DFT results

alpha′-Ag₃In, (111)-oriented surface, 12.2 Å film by PW91 (remark: doubtful: it includes the strain energy of another functional's geometry) -> surface energy σ 0.55 J/m^2
Ta₂W₂Mo (space group Cm), (010)-oriented surface, 4.5 Å film by r2SCAN meta-GGA -> surface energy σ 3.06 J/m^2
TiNbO₄ (space group I4̄m2), (100)-oriented surface, 3.9 Å film by BLYP (remark: doubtful: it includes the strain energy of another functional's geometry) -> surface energy σ 0.45 J/m^2
AlCu (space group P6̄m2), (112̄0)-oriented surface, 8.3 Å film by DFT (PBEsol) -> surface energy σ 1.28 J/m^2
Cu₂NiSn (space group P2₁/m), (010)-oriented surface, 4.3 Å film by r2SCAN meta-GGA (remark: doubtful: it includes the strain energy of another functional's geometry) -> surface energy σ 1.09 J/m^2
CoNiGeSi (space group P4mm), (110)-oriented surface, 6.6 Å film by DFT-LDA -> surface energy σ 1.34 J/m^2
MnFePdNi (space group Pmm2), (110)-oriented surface, 4.3 Å film by PET-OMat-S (machine-learned potential) -> surface energy σ 1.56 J/m^2
orthorhombic TiNiSi (space group Pnma), (100)-oriented surface, 12.2 Å film by DFT (PBEsol) -> surface energy σ 2.95 J/m^2
TiNiGe (space group Pnma), (100)-oriented surface, 9.2 Å film by DFT (PBE) (remark: doubtful: it includes the strain energy of another functional's geometry) -> surface energy σ 2.43 J/m^2
rock salt RbF (space group Fm3̄m), (001)-oriented surface, 8.6 Å film by SCAN (remark: doubtful: it includes the strain energy of another functional's geometry) -> surface energy σ 0.20 J/m^2
ordered Si₁.₅Ge₀.₅C (space group Cc), (010)-oriented surface, 15.2 Å film by MS2 (remark: doubtful: it includes the strain energy of another functional's geometry) -> surface energy σ 1.59 J/m^2
ReCoP (space group Pnma), (010)-oriented surface, 7.5 Å film by DFT (PBEsol) -> surface energy σ 2.59 J/m^2